Calculated properties

Formula, Symmetry, Functional, First-step gravimetric F2 capacity [%]
MnFeCoNi, #216, DFT (r2SCAN), 11.1